PBEsol gives oxygen incorporated on the nitrogen sublattice (5-fold site) in K2BC3N3 (space group Fdd2) (1 in 12) a theoretical highest occupied to lowest unoccupied eigenvalue gap of 0.945 eV.
HSE06 predicts that palladium incorporated on the silicon sublattice in hexagonal tungsten disilicide (space group P6_222) (1 in 18) has a theoretical highest occupied to lowest unoccupied eigenvalue gap of 0.000 eV.
r2SCANh gives sodium incorporated on the barium sublattice (site 2 of 2) in BTO (space group C222_1) (1 in 6) a theoretical highest occupied to lowest unoccupied eigenvalue gap of 1.579 eV, a net spin magnetisation per cell of 1 μ_B and a largest atomic spin magnetic moment of 0.446 μ_B.
r2SCAN gives UCu2P2O10 (space group C2/m) a theoretical highest occupied to lowest unoccupied eigenvalue gap of 1.499 eV.
HSE06 predicts that tellurium incorporated on the phosphorus sublattice (site 2 of 2) in Ga4NP2As (space group Cm) (1 in 8) has a theoretical highest occupied to lowest unoccupied eigenvalue gap of 0.000 eV.
r2SCAN+rVV10 predicts that Ca2AlGeAs (space group P-1) has a theoretical highest occupied to lowest unoccupied eigenvalue gap of 0.148 eV.
DSH gives cadmium incorporated on the boron sublattice in CaB2N4H16 (space group C2/m) (1 in 6) a theoretical highest occupied to lowest unoccupied eigenvalue gap of 4.454 eV, a net spin magnetisation per cell of 1 μ_B and a largest atomic spin magnetic moment of 0.204 μ_B.
LDA gives tin incorporated on the lead sublattice (site 3 of 4) in ordered PbSe0.25Te0.75 (space group Pm) (1 in 16) a theoretical highest occupied to lowest unoccupied eigenvalue gap of 0.000 eV.
DD-PBE0 predicts that gold incorporated on the magnesium sublattice (site 1 of 2) in clinoenstatite-type magnesium metagermanate (1 in 8) has a theoretical highest occupied to lowest unoccupied eigenvalue gap of 3.383 eV, a net spin magnetisation per cell of 1 μ_B and a largest atomic spin magnetic moment of 0.622 μ_B.
LDA predicts that ruthenium incorporated on the silicon sublattice in disilicon dinitride oxide (space group Cmc2_1) (6.25% Ru) has a theoretical highest occupied to lowest unoccupied eigenvalue gap of 1.072 eV.
PBEsol gives Al13Ge2P10Sb5 (space group C2) (far pair) a theoretical highest occupied to lowest unoccupied eigenvalue gap of 0.166 eV.
HSE06 gives lead incorporated on the tin sublattice (next to 4 Si) in ordered Sn0.375Ge0.375Si0.25 (space group Pmm2) (1 in 12) a theoretical highest occupied to lowest unoccupied eigenvalue gap of 0.148 eV.
r2SCAN gives chlorine incorporated on the selenium sublattice in Sn3SeTe2 (space group P-3m1) (1 in 4) (remark: doubtful: the moment doesn't fit the electron count, so bands are partly filled on this k-mesh) a theoretical highest occupied to lowest unoccupied eigenvalue gap of 0.000 eV.
HSE06 predicts that Cl substituting for S (site 3 of 5) in a sheet of Hf3Ti2S10 (1 in 20) has a theoretical highest occupied to lowest unoccupied eigenvalue gap of 0.000 eV and a largest atomic spin magnetic moment of 0.249 μ_B.
TM predicts that Ca substituting for Sb (6-fold site) in Sb4Te3 (space group R-3m) (1 in 16) has a theoretical highest occupied to lowest unoccupied eigenvalue gap of 0.000 eV.
OFR2 gives tin incorporated on the selenium sublattice in zinc-blende mercuric selenide (space group F-43m) (25% Sn) a theoretical highest occupied to lowest unoccupied eigenvalue gap of 0.000 eV.
r2SCAN predicts that a neutral vacancy on the arsenic sublattice (next to 2 Al and 2 Ga) in Ga3AlPAs3 (space group Pc) (32-atom cell) has a theoretical highest occupied to lowest unoccupied eigenvalue gap of 0.000 eV.
HSE06 predicts that Cs3FeBr5 (space group I4/mcm) has a theoretical highest occupied to lowest unoccupied eigenvalue gap of 3.411 eV and a largest atomic spin magnetic moment of 3.618 μ_B.
TM gives arsenic incorporated on the phosphorus sublattice in ScPSe (space group P4/nmm) (25% As) a theoretical highest occupied to lowest unoccupied eigenvalue gap of 0.000 eV.
SCAN0 gives a neutral vacancy on the oxygen sublattice (next to 1 Mn and 1 W) in Ba3Mn2WO9 (space group P-3m1) (30-atom cell) (remark: doubtful: the moment doesn't fit the electron count, so bands are partly filled on this k-mesh) a theoretical highest occupied to lowest unoccupied eigenvalue gap of 0.000 eV, a net spin magnetisation per cell of 17 μ_B and a largest atomic spin magnetic moment of 4.248 μ_B.
AM05 predicts that a neutral vacancy on the phosphorus sublattice (site 3 of 7) in In4Ga2AlP7 (space group R3m) (42-atom cell) has a theoretical highest occupied to lowest unoccupied eigenvalue gap of 0.000 eV.
PBEsol gives As substituting for Ni in Ba3NiO4 (space group R-3c) (1 in 4) a theoretical highest occupied to lowest unoccupied eigenvalue gap of 0.000 eV.
PBEsol predicts that a neutral arsenic-on-indium antisite (site 3 of 5) in In5AlN5As (space group P3m1) (36-atom cell) has a theoretical highest occupied to lowest unoccupied eigenvalue gap of 0.000 eV.
HSE06 predicts that lead incorporated on the lithium sublattice (site 1 of 2) in hexagonal lithium peroxide (1 in 36) (remark: doubtful: the run may have ended in a false, metastable or unconverged electronic or spin state) has a theoretical highest occupied to lowest unoccupied eigenvalue gap of 0.000 eV.
rev-vdW-DF2 gives ruthenium incorporated on the tin sublattice in stannite CCdTS (1 in 4) a theoretical highest occupied to lowest unoccupied eigenvalue gap of 0.052 eV.
PBEsol predicts that gallium incorporated on the mercury sublattice in Ag2HgGeS2Se2 (space group C2) (1 in 4) has a theoretical highest occupied to lowest unoccupied eigenvalue gap of 0.000 eV.
AM05 gives a neutral aluminum-on-antimony antisite (next to 2 Al and 2 Ga) in ordered Ga0.625Al0.375Sb (space group Cmm2) (32-atom cell) a theoretical highest occupied to lowest unoccupied eigenvalue gap of 0.000 eV.
r2SCAN+rVV10 gives WMoS2Te2 (space group P-3m1) a theoretical highest occupied to lowest unoccupied eigenvalue gap of 0.000 eV.
PBEsol predicts that B4PAsSb2 (space group Pmm2) has a theoretical highest occupied to lowest unoccupied eigenvalue gap of 0.153 eV.
PBEsol predicts that a neutral vacancy on the tellurium sublattice (site 2 of 4) in Ge3STe2 (space group P1) (48-atom cell) has a theoretical highest occupied to lowest unoccupied eigenvalue gap of 0.000 eV.
B3PW91 gives bismuth incorporated on the selenium sublattice in Ba3In2O5Se (space group P4/mmm) (1 in 4) (remark: doubtful: the step to a band edge, which was taken from another method's bands, may not hold here) a theoretical highest occupied to lowest unoccupied eigenvalue gap of 0.000 eV.
HISS gives a neutral vacancy on the oxygen sublattice (site 2 of 3) in Ba2LaRuO6 (space group P-1) (30-atom cell) (remark: not the ground state) a theoretical highest occupied to lowest unoccupied eigenvalue gap of 1.286 eV, a net spin magnetisation per cell of 7 μ_B and a largest atomic spin magnetic moment of 1.997 μ_B.